Calculated properties

- TiV2Si6 (C222): r2SCAN+rVV10 near-Fermi-level density of states (DOS, window half-width ≈ 0.4 eV) 0.348 states/eV per atom
- inverse Heusler Mn2CoGe, In replacing Ge (In_Ge), 1 in 8: PBEsol (remark: doubtful) near-Fermi-level density of states (DOS, window half-width ≈ 0.4 eV) 0.764 states/eV per atom, spin polarization near E_F 58.93 %, net magnetic moment of the simulation cell (spin only) 23.01 μB, maximum site-projected spin moment 2.731 μB
- Sr3Mg4Au4 (Immm), neutral Mg on the Au site (Mg_Au) (8-fold site), 33-atom cell: PBEsol near-Fermi-level density of states (DOS, window half-width ≈ 0.4 eV) 0.518 states/eV per atom
- Pt5B2 (P-1): r2SCAN near-Fermi-level density of states (DOS, window half-width ≈ 0.4 eV) 0.360 states/eV per atom
- Ag6Al (R-3), neutral vacancy on the Ag sublattice (V_Ag), 28-atom cell: PBEsol near-Fermi-level density of states (DOS, window half-width ≈ 0.4 eV) 0.286 states/eV per atom
- hexagonal niobium diboride, neutral C in an interstitial position (C_i), 24-atom cell: optB88-vdW near-Fermi-level density of states (DOS, window half-width ≈ 0.4 eV) 0.297 states/eV per atom
- CrRh3 (Pm-3m): OFR2 near-Fermi-level density of states (DOS, window half-width ≈ 0.4 eV) 1.069 states/eV per atom, spin polarization near E_F 25.51 %, maximum site-projected spin moment 2.290 μB
- Sr2YS3 (P-3m1), neutral vacancy on the Y sublattice (V_Y), 24-atom cell: HSE06 near-Fermi-level density of states (DOS, window half-width ≈ 0.4 eV) 0.164 states/eV per atom
- HfRh4Zn2Si (P4/mmm), Ge replacing Si (Ge_Si), 1 in 4: r2SCAN near-Fermi-level density of states (DOS, window half-width ≈ 0.4 eV) 0.235 states/eV per atom
- Co2AlSi2 (P-3m1), Au replacing Co (Au_Co), 1 in 12: r2SCAN near-Fermi-level density of states (DOS, window half-width ≈ 0.4 eV) 0.243 states/eV per atom
- RhPd4 (C2/m): HSE06 (remark: doubtful: a missing or small moment may come from starting with too little spin, or none) near-Fermi-level density of states (DOS, window half-width ≈ 0.4 eV) 1.154 states/eV per atom
- CuI3 (P-1): r2SCAN+D3(BJ)-ATM near-Fermi-level density of states (DOS, window half-width ≈ 0.4 eV) 0.535 states/eV per atom
- Hf4RhCu (P4/mmm), neutral Hf vacancy (next to 4 Cu and 9 Hf), 24-atom cell: HSEsol near-Fermi-level density of states (DOS, window half-width ≈ 0.4 eV) 0.653 states/eV per atom
- HgSnBi2 (Fm-3m): r2SCAN near-Fermi-level density of states (DOS, window half-width ≈ 0.4 eV) 0.622 states/eV per atom
- Ca2ZnGa7 (P-4m2), neutral C in an interstitial position (C_i), 30-atom cell: HSE06 near-Fermi-level density of states (DOS, window half-width ≈ 0.4 eV) 0.204 states/eV per atom
- In6Se3S2 (C2/m), neutral vacancy on the S sublattice (V_S), 33-atom cell: HSE06 near-Fermi-level density of states (DOS, window half-width ≈ 0.4 eV) 0.169 states/eV per atom
- L12 TaIr3 (Pm-3m), In replacing Ir (In_Ir), 1 in 24: HSE06 near-Fermi-level density of states (DOS, window half-width ≈ 0.4 eV) 0.250 states/eV per atom
- ScPtCuSn (F-43m): r2SCAN near-Fermi-level density of states (DOS, window half-width ≈ 0.4 eV) 0.318 states/eV per atom
- L10 VIr (P4/mmm), Cr replacing Ir (Cr_Ir), 1 in 16: r2SCAN near-Fermi-level density of states (DOS, window half-width ≈ 0.4 eV) 0.912 states/eV per atom, spin polarization near E_F 9.07 %, net magnetic moment of the simulation cell (spin only) 4.512 μB, maximum site-projected spin moment 2.950 μB
- BaAg2 (Cmmm), Li replacing Ag (Li_Ag), 1 in 16: HSE06 (remark: doubtful) near-Fermi-level density of states (DOS, window half-width ≈ 0.4 eV) 0.360 states/eV per atom
- YPdAu4 (R3m): MS0 near-Fermi-level density of states (DOS, window half-width ≈ 0.4 eV) 0.416 states/eV per atom
- Y2ZnGe (C2/m): WC near-Fermi-level density of states (DOS, window half-width ≈ 0.4 eV) 0.577 states/eV per atom
- Pt2Ge (P31m): PBEsol (remark: doubtful) near-Fermi-level density of states (DOS, window half-width ≈ 0.4 eV) 0.224 states/eV per atom
- Hf3Zr2CN4 (R3m): MS0 near-Fermi-level density of states (DOS, window half-width ≈ 0.4 eV) 0.275 states/eV per atom